Simulation summary

## pristine TiN(100), reaction [C4H9S]* + Zr(NMe2)4 → NMe2* + [C4H9S]Zr(NMe2)3 (Zr(NMe2)4 = tetrakis(dimethylamido)zirconium) at a full inhibitor layer of butanethiol (bound by BuSH → C4H9S* + ½ H2; 5.6 per nm²), less one molecule per cell,, 1.78 nm² slab cell, gas phase at 10 Pa
transition-state theory on r²SCAN+rVV10 results
remark: not checked against measurements; a higher saddle may lie on the way; from a constrained structure, not a true saddle; its electronic state is in doubt; other bonds change too; the reference layer relaxed to a lower form; with estimated vibrations
log10 of net reaction events per site per second at 150 °C, disregarding competing reactions: -36.7
log10 of net reaction events per site per second at 250 °C, disregarding competing reactions: -31.2
log10 of net reaction events per site per second at 350 °C, disregarding competing reactions: -27.4